Computed values

Task: estimate the a mean-field microkinetic model on rev-vdW-DF2 (worse than guessing on published processes) result for thermal ALD of Al3Ti on Al-terminated Al3Ti(110) from TiCpCl3, then Al(CH3)2Cl, then H2 (doses: 10 Pa for 2 s then 100 Pa for 10 s then 100 Pa for 10 s, with 5 s purges) (remark: this model missed its lab check; the model has no sink for the precursor's carbon, so any that stays limits growth; saturation is unsure, as dense layers rebuild the surface; no growth of Al3Ti, with solid TiC favoured; that may be false, as this functional puts deposition too far uphill).
Answer: net Al atom uptake per ALD cycle at 100 °C 0.00 atoms/nm² and net Ti atom uptake per ALD cycle at 100 °C 0.00 atoms/nm²

Task: estimate the DFT (r2SCAN) result for the Σ11(113)[1-10] symmetric tilt GB in fcc Rh (remark: not checked against measurements).
Answer: work of separation 4.86 J/m2

Q: What does DFT-LDA give for Al-substituted rutile TiO2 (8-f.u. supercell, 2 Al_Ti, 1 oxygen vacancy) (lowest arrangement found, (101) film strained 50% of the way to the lattice of RuO2, space group P1, the ideal rutile cell's axes, single domain at 0 K and fixed strain) (remark: the same calculation in r2SCAN+rVV10 missed its lab check; undoped rutile TiO2 comes out much too soft)?
A: The smallest principal static dielectric constant εs,min is 27.7, the second-largest eigenvalue of the total (electronic + ionic) dielectric tensor is 35.8 and the max. principal static k-value is 67.0.

Task: estimate the r2SCAN with HSE06 band edges result for interstitial Ti in WO3 (space group P21/c) (in the growth that favours it most, with chemical potentials relative to the elements of -5.39 eV for Ti) (remark: a lower state may be missing; not checked against measurements).
Answer: E_form at the VBM (q = +4) -9.74 eV and defect formation energy E^f for a mid-gap Fermi level -3.53 eV